Simulation summary

| Crystal | Symmetry | System | Method | Result | experimental value |
|---|---|---|---|---|---|
| Sc2Pt8InSb | R3m | at 3 GPa | PET-OMat-S (machine-learned potential) | cell volume per atom 17.8 Å³ per atom | - |
| InGaP2 | P3m1 | -3% uniaxial strain along [1-100] | PBEsol | computed direct band gap 0.429 eV | unstrained Ga0.5In0.5P (alloy, F-43m): band gap = 1.9 eV (298 K, direct, disordered, lattice-matched to GaAs, spectroscopic ellipsometry) |
| sphalerite-type CdTe | - | uniaxial strain ∥ [111]: +1.2% | r2SCAN | lattice parameter along the a axis 6.570 angstrom; ρ 5.623 g/cc; average nearest-neighbor distance ⟨d_NN⟩ 2.843 angstrom; minimum first-shell distance around Te 2.843 angstrom; longest Te bond length in the first coordination shell 2.851 angstrom; strain averaged over the two transverse directions -0.343 % | unstrained CdTe (F-43m): density = 5.85 g/cm³ (polycrystal, hot-pressed); unstrained CdTe (zincblende, F-43m): a = 6.481 Å (300 K) |
| BaPb | #63 | - | LDA | average DOS within approximately ±0.2 eV of the Fermi level 0.404 states/eV per atom | - |